r²SCAN predicts that Sr2LuPO6 (space group Fm-3m) has a static dielectric constant κ of 19.0.